Calculated properties

compound & space group & case & theory & result \\
\hline
ScMoO2 & R-3m & - & r2SCAN meta-GGA & DOS within ~0.2 eV of E_F 0.472 states/eV per atom; average v_F 4.709 10⁵ m/s \\
KInSbH(11-20) surface & R3m & d_slab = 13.6 Å & r2SCAN+D3(BJ) & calculated E_g^dir 1.532 eV \\